Computed values

r2SCAN predicts that MgPd5Ga (space group P4/mmm) has an a of 4.106 Å and a c-axis lattice parameter of 6.557 Å.
r2SCAN+rVV10 gives a sheet of InSnSbTe4 (space group R3m) (1 layer thick) a calculated energy gap of 0.41 eV.
HSE06 gives neutral Zn_Hg (site 1 of 2) in ordered Hg0.5Zn0.5Se (space group P1) (pure-element reservoirs, 32-atom supercell) (remark: doubtful: it includes the strain energy of another functional's geometry) an E_form of -1.11 eV.
HSE06 gives Cl substituting for Se (site 1 of 8) in a sheet of Hf3Ti2Se8Te2 (1 in 16) (remark: doubtful: it includes the strain energy of another functional's geometry) a ΔE_sub of -0.34 eV.